r2SCAN+rVV10 with HSE06 band edges gives PdS2 on MoSe2 a conduction band offset of the top layer with respect to the bottom layer of -0.178 eV.
r2SCAN+rVV10 with HSE06 band edges predicts that a GaSb (110) (F-43m)/CsBr (110) (Pm-3m) junction has a valence band offset of the film with respect to the substrate of 1.86 eV and a conduction band offset of the film with respect to the substrate of -3.10 eV.
HSE06 with r2SCAN's spin-orbit shift gives In2Se3-tet on HfSSe a theoretical band gap Eg of the bottom layer of 1.41 eV and a theoretical band gap Eg of the top layer of 1.50 eV.
r2SCAN+rVV10 with HSE06 band edges predicts that a CdSe (110) (F-43m)/MgB7 (011) (Imma) junction has a valence band offset of the film with respect to the substrate of -1.14 eV and a conduction band offset of the film with respect to the substrate of -1.91 eV.
r2SCAN+rVV10 gives Fm-3m ScSe(100) on R-3m Sb(0001), fit 2 an interfacial work of separation of 0.660 J/m², a shortest film–substrate distance of 3.05 angstrom and a ΔΦ (film relative to the substrate) of -1.11 eV.
r2SCAN+rVV10 with HSE06 band edges gives Fm-3m NaBr(110) on P4/mmm K2PtCl4(001), fit 2 a valence band offset of the film with respect to the substrate of -0.951 eV and a conduction band offset of the film with respect to the substrate of 1.32 eV.
r2SCAN with HSE06 band edges gives a film of ZrN on Ge (110) (remark: this method failed a lab check: a barrier's change between two nitrides or other such compounds on Si or Ge) a barrier height ΦBn of 0.693 eV and a barrier height ΦBp of -0.0402 eV.
dielectric-dependent PBE0 predicts that the Lu0.7Al0.3O1.5/4H-SiC insulator-semiconductor interface (remark: a learned potential made the glass) has a theoretical energy gap of the insulator of 6.14 eV.
r²SCAN gives Hf2Ta4N3 (space group P4_2/mnm, tetragonal) a mean atomic volume of 14 Å^3/atom.
HSE06+SOC gives the ZnxCd1−xSe (x = 0.375)/Zn0.5625Cd0.4375S0.4375Se0.5625 interface, strained to InP (001) a conduction band offset of the second layer with respect to the first layer of 0.202 eV, a valence band offset of the first layer with respect to the second layer of 0.148 eV, a theoretical band gap Eg of the first layer of 1.62 eV and a theoretical band gap Eg of the second layer of 1.97 eV.
r2SCAN+rVV10 predicts that the interface between V (110) and polar orthorhombic hafnia-type HfO2 (100) (remark: this method failed a lab check: a work of adhesion's change between two substrates) has an interfacial work of separation of 2.77 J/m², an adhesion work (no more than twice the surface energy of the metal) of 2.77 J/m² and a wetting angle θ of 93.1 degrees.
r²SCAN gives Y2Ti2Cu2O (space group I4/mmm, tetragonal) a shear modulus of elasticity of 55 GPa and a tensile modulus of 142 GPa.